{"formula": "orthorhombic YSc3BiTe3", "sg": "Amm2", "xc": "LAK", "remark": "doubtful: it includes the strain energy of another functional's geometry", "alloy formation enthalpy from the Cmmm parent compounds Sc4BiTe3 and Y4BiTe3 [meV per atom]": 9.549}